Computed values

crystal, space group, functional, remark, magnetic moment per atom [μ_B/atom]
(ClO2F)(ClOF3), Pnma, r²SCAN+rVV10, -, 0.0
NiBeSi, P-62m, r²SCAN, -, 0.0
Ca₂RuIn, Fm-3m, r²SCAN, -, 0.0
Ni₃NbO₆, Pbcn, r²SCAN+U, -, 0.0
HfNb₄N₃, I4/mmm, GGA-PBEsol, -, 0.0
MoSeF₇, P-3m1, r²SCAN+U+rVV10, the magnetic order is undecided, 0.0
Sr₈Ni₄O₁₅, Pmmm, r²SCAN+U, the magnetic order is undecided, 0.1
Bi₂RuO₇, P-1, r²SCAN+rVV10, -, 0.0
Ru₃Ge₂, P2₁/m, r²SCAN, -, 0.0
Zn₂InO₄, P2/m, r²SCAN, the magnetic order is undecided, 0.0
Mn₃ClF₅, Cmmm, r²SCAN+U, -, 0.0
Fe2CoCu, Fm-3m, r²SCAN, -, 1.9
BaLaSbO₅, Pnma, r²SCAN, -, 0.0
LaCr₂As₃, P6₃/mmc, r²SCAN+rVV10, -, 0.0
KF₃, I4/mcm, HSE, -, 0.0
NiCuSi2, Immm, r²SCAN, -, 0.0
Ta2CN, P63/mmc, r²SCAN, -, 0.0
Ge₂MoO₆, Pbcn, r²SCAN, the magnetic order is undecided, 0.0
BaGa₂TiO₆, C2/c, r²SCAN, -, 0.0
AlGeBO5, Pnnm, r²SCAN, -, 0.0
GaHfO₂(BO₃), Cc, r²SCAN, -, 0.0
Mn2Ta9S6, P-62m, r²SCAN+rVV10, -, 0.0
CuBi, R-3m, optB86b-vdW, -, 0.0
CuInGe₂P₄, P-42₁m, r²SCAN+rVV10, -, 0.0